{"formula": "cubic zirconium ruthenium iron germanide ZrRuFeGe", "sg": "F-43m, cubic", "xc": "WC", "remark": "doubtful: it includes the strain energy of another functional's geometry", "ΔE_f [eV per atom]": -0.44}
{"formula": "orthorhombic vanadium tungsten boride VWB4", "sg": "Pmma, orthorhombic", "xc": "RPA@PBEsol", "remark": "doubtful: it includes the strain energy of another functional's geometry", "ΔE_f [eV per atom]": -0.38}